Simulation summary

| Formula | Case | Method | Remark | Result |
|---|---|---|---|---|
| ferroelectric t-PbTiO3(001) (P4mm) between (001)-oriented platinum plates with no voltage across them | 17 cation planes thick, ending in PbO, fcc Pt strained to fit the film, single domain, with Ba in place of all the outermost cations at its top interface, polarized away from the top interface | HSE06 band edges on the r2SCAN+rVV10 line-up | this method missed its lab check; an interface reacted | E_C − E_F at the interface that the polarisation points away from 2.03 eV; n-type Schottky barrier with polarisation pointing towards the interface 1.41 eV; p-type Schottky barrier with polarisation pointing away from the interface 0.90 eV; p-type Schottky barrier with polarisation pointing towards the interface 1.52 eV |
| reaction Ir(EtCp)(cod)(g) + 9/2 H2(g) → Ir(s) + 15/2 C2H4(g) | cod: 1,5-cyclooctadiene | ωB97M-V with measured sublimation enthalpies | this method missed its lab check | reaction enthalpy at 298 K 2.42 eV |
| removal of one hydrogen atom from an isolated Si2H4 molecule to leave Si2H3 | parent molecule: disilene | CCSD(T)//ωB97X-D3(BJ) | not checked against measurements | dissociation energy at 0 K 3.44 eV |
| gas-phase reaction BiMe2Ph → BiMe2 + Ph | - | a collision-limit estimate on PBE0-D3(BJ) | not checked against measurements | upper-bound log10 k(p→∞) at 200 °C, with k in s⁻¹ -8.4; upper-bound log10 k(p→∞) at 300 °C, with k in s⁻¹ -3.7; upper-bound log10 k(p→∞) at 400 °C, with k in s⁻¹ -0.3 |
| a-GaZnO (Ga:Zn = 1:2) | Zn atom (bonded to 4 O; 3.47 Å from the defect) at an O vacancy holding one H (charge -1; as H on metal; the missing O was bonded to 2 Ga and 1 Zn; nearest metals Zn at 1.6 Å, Ga at 1.8 Å, Zn at 3.0 Å, Ga at 3.2 Å and Zn at 3.3 Å) | r2SCAN meta-GGA | not checked against measurements; a learned potential made the glass; metals trap two of the electrons, and in HSE06 such forms are almost never as stable as charge +1; without the cell's charged background, about 0.2 eV higher per unit of positive charge; with the core hole its sign may differ | initial-state Zn 1s core-level binding energy shift relative to the Zn average in the defect-free film -0.04 eV; change in the atom's initial-state Zn 1s binding energy on introducing the defect -0.10 eV |
| a Si dangling bond (backed by three C) near the interface of Al2O3 on 4H-SiC(0001) | 0.8 Å into the 4H-SiC from interface 1, the Si face, (0001), of 4H-SiC against Al2O3, total charge 0, reaction: Si• + H2O → Si-OH + H | r2SCAN meta-GGA | one path at one site in one model; an end point may not be fully relaxed; the path dips below its end; more than one step, with one saddle converged; not checked against measurements | backward barrier 0.74 eV |
| aqueous Si(OSiH3)2(OCH3)-OSiH3 + HF + H3O⁺ reaction (Si–O cleavage, SiO2 cluster model) | associative reaction path, 1 M etchant as a preformed complex, 3 added explicit waters | B3LYP-D4/C-PCM | this method missed its lab check | free-energy increase ΔG at 25 °C between the two states identified by ωB97M-V as setting the barrier 65.6 kJ/mol |
| indium-doped wurtzite Al0.83Sc0.17N (2.08% of cation sites) | fully relaxed, single Al39Sc8InN48 SQS | DFT-LDA | the same calculation in r2SCAN+rVV10 missed its lab check | optical dielectric constant normal to the c-axis 4.97; optical dielectric constant along the c-axis 5.22 |